Calculated properties

crystal, space group, theory, mean density of states in a window of roughly ±0.2 eV centred on EF [states/eV per atom], Fermi-surface average of vF [10⁵ m/s]
NiPtAl2, "P4/mmm, No. 123", LDA (VWN), 0.414, 6.637